Calculations on intermetallic AlCo [Pm3̄m] (with the lattice vectors of HfCo) with rev-vdW-DF2 yield a net moment of 0.08 μB/atom.

With WC, we obtain for MgCu₂O₄ (magnesium copper oxide) [I4₁/a] (6 GPa) a hole mass (harmonic mean over directions) of 2.776 m_e.

Calculations on intermetallic ZnAl [Fd3̄m] with WC (remark: doubtful) yield a density of states within about 0.2 eV of the Fermi level of 0.347 states/eV per atom.

Calculations on TaVSn₂S₆TeSe [P3m1] ((0001) in-plane biaxial strain of +2.4%) with r2SCAN yield a density of states within about 0.4 eV of the Fermi level of 0.327 states/eV per atom, a spin polarisation near the Fermi level of 42.85 % and a largest spin moment on one atom of 1.463 μB.

Calculations on Co2PtNi [Pmmm] with SevenNet-0 (machine-learned potential) yield a bulk modulus of 247 GPa.

Calculations on spinel cadmium indate (uniaxially strained by +0.5% along [110]) with PBE yield a computed band gap of 0.88 eV.

With rev-vdW-DF2, we obtain for TiNbSiGe [Pmmm] a density of states within about 0.2 eV of the Fermi level of 0.553 states/eV per atom.

Calculations on TiMo₂N₃ (titanium molybdenum nitride) [P6₃/mmc] with PET-OMat-S (machine-learned potential) yield a volume of 10.0 Å³/atom.

Experiment gives LaAlO3 (perovskite, R-3c) a band gap of 5.6 eV. With HSE06, we obtain for lanthanum aluminate (LaAlO₃) [P3m1] a computed smallest direct gap of 3.989 eV.

Calculations on a sheet of BAs with RPBE yield an ionization energy of 4.82 eV.

With PBE, we obtain for a 2D slab of PTeAsSe₂ (uniaxial strain ε_yy = +3%, y in-plane and ⊥ shortest lattice vector) a computed band gap of 0.00 eV.

Calculations on 4H-zinc sulfide (initial space group P63mc) with MACE-MPA-0 (machine-learned potential) yield an energy relative to the R3m structure of 0.61 meV/atom.

With MACE-MPA-0 (machine-learned potential), we obtain for LaAl6 [P4/nbm] a shear modulus (Hill average) of 23.64 GPa, a Young's modulus (Hill average) of 64.24 GPa, an elastic constant C11 of 123.5 GPa, an elastic constant C12 of 35.18 GPa, an elastic constant C13 of 53.79 GPa and an elastic constant C33 of 163.0 GPa.

With PBE, we obtain for FeCoB₂ (iron cobalt boride) [P2₁/m] ((001) in-plane biaxial strain of -0.8%) a volume of 7.8 Å³/atom.

Calculations on spinel CdAl2O4 [Fd-3m] with PBEsol yield a computed band gap of 2.74 eV.

With GW (G0W0 from PBE), we obtain for ordered Hf₀.₅Zr₀.₅O₂ [Cmmm] a computed band gap of 5.26 eV.